Simulation summary

RuO2 in P42/mnm, Er substituting for Ru, 1 in 8 by r2SCAN-L => largest local magnetic moment (spin contribution) 2.798 Bohr magnetons
scrutinyite-type tin dioxide, Ru-on-Sn substitution, 1 out of 8 by DFT-PBEsol (remark: doubtful: differences from other cells or methods may come from unequal k-meshes, smearings or other settings) => largest local magnetic moment (spin contribution) 1.206 Bohr magnetons
LaMnF5 in No. 15, neutral F monovacancy (next to 1 La and 1 Mn), 28 atoms/cell by DFT-PBEsol (remark: not the ground state) => largest local magnetic moment (spin contribution) 4.299 Bohr magnetons
MnPtSe4 in No. 12 by PBEsol+SOC (remark: not the ground state; doubtful: the moment doesn't fit the electron count, so bands are partly filled on this k-mesh) => largest local magnetic moment (spin contribution) 3.106 Bohr magnetons, largest magnitude of the atomic orbital moment μL 0.028 Bohr magnetons
CsGdSe2 in No. 166 by DFT-r2SCAN => largest local magnetic moment (spin contribution) 7.023 Bohr magnetons
Zr2Sn2S3Se5 in P3m1, neutral Sn-on-Se antisite (site 5 of 5), 36-atom cell by DFT (LDA) => largest local magnetic moment (spin contribution) 0.000 Bohr magnetons
FeBi2F8(010) in No. 12, slab thickness = 3.7 Å by DFT-HSE06 => largest local magnetic moment (spin contribution) 3.553 Bohr magnetons
copper metasilicate (CuSiO3) in No. 51 by DFT (LDA) (remark: not the ground state) => largest local magnetic moment (spin contribution) 0.599 Bohr magnetons